Within SCAN+rVV10, Ag$_4$MoWO$_8$ [F$\bar{4}$3m, cubic] (remark: doubtful: the cell and its end members may not have kept one structure) is found to have an energy of mixing from Ag2MoO4 and Ag2WO4 in the Fd-3m structure of 0.107 meV/atom.